First-principles data

With r²SCAN+DMFT at 600 K, we obtain for hexagonal La₃NiAlS₇ (space group No. 173) a share of the density of states projected onto magnetic ions at the poorer edge of that gap of 28 %.
With PBEsol+DMFT at 600 K, we obtain for alpha-Sr₂VO₄ (space group No. 139) a share of the density of states projected onto magnetic ions at the poorer edge of that gap of 0.00 %.
Calculations on Ca2CoSi2O7 (space group P-421m) with PBEsol+DMFT at 600 K yield a share of the density of states projected onto magnetic ions at the poorer edge of that gap of 4 %.
Calculations on Ca2RuO4 (space group P21/c) with PBEsol+DMFT at 600 K yield a share of the density of states projected onto magnetic ions at the poorer edge of that gap of 0.00 %.
Calculations on monoclinic Mn₅O₈ (space group No. 12) with PBEsol+DMFT at 600 K yield a share of the density of states projected onto magnetic ions at the poorer edge of that gap of 55 %.
With PBEsol+DMFT at 600 K, we obtain for thortveitite-type manganese pyrophosphate a share of the density of states projected onto magnetic ions at the poorer edge of that gap of 0.00 %.
With r²SCAN+DMFT at 600 K, we obtain for hexagonal Dy₃NiGaSe₇ (space group No. 173) (remark: 4f levels left out) a share of the density of states projected onto magnetic ions at the poorer edge of that gap of 19 %.
Calculations on monoclinic manganese(II) phosphate (Mn₃(PO₄)₂) (space group No. 14) with PBEsol+DMFT at 600 K yield a share of the density of states projected onto magnetic ions at the poorer edge of that gap of 0.00 %.
Calculations on orthorhombic TlFeO₃ (space group No. 62) with PBEsol+DMFT at 600 K yield a share of the density of states projected onto magnetic ions at the poorer edge of that gap of 0.00 %.
Calculations on triclinic Ca₅Co₃Si₄O₁₆ (space group No. 2) with PBEsol+DMFT at 600 K yield a share of the density of states projected onto magnetic ions at the poorer edge of that gap of 56 %.
Calculations on ZnNi9O10 (space group P-1) with r²SCAN+DMFT at 600 K yield a share of the density of states projected onto magnetic ions at the poorer edge of that gap of 0.00 %.
With PBEsol+DMFT at 600 K, we obtain for triclinic iron(II) ultraphosphate (FeP₄O₁₁) (space group No. 2) a share of the density of states projected onto magnetic ions at the poorer edge of that gap of 7 %.
With PBEsol+DMFT at 600 K, we obtain for orthorhombic Sr₂Mn₂O₅ (space group No. 55) a share of the density of states projected onto magnetic ions at the poorer edge of that gap of 62 %.
Calculations on Ca3Co2O7 (space group Cmc21) with PBEsol+DMFT at 600 K yield a share of the density of states projected onto magnetic ions at the poorer edge of that gap of 0.00 %.
With PBEsol+DMFT at 600 K, we obtain for rhombohedral MgMnO₃ (space group No. 148) a share of the density of states projected onto magnetic ions at the poorer edge of that gap of 64 %.
Calculations on tetragonal manganese dioxide (MnO₂) (space group No. 87) with PBEsol+DMFT at 600 K yield a share of the density of states projected onto magnetic ions at the poorer edge of that gap of 58 %.